First-principles data

DD-PBE0 on HSE06 geometries predicts that Au on Mg's site in MgO [Fm-3m] (charge +1, spin 1, about Oh symmetry, nucleus: Mg with 6 O at 2.06 to 2.10 Å, 4.26 Å from the atom with the most spin, mean of 6 alike) has a ²⁵Mg NQCC of 0.31 MHz and a net unpaired spin inside the atomic Voronoi polyhedron of 0.009 electrons.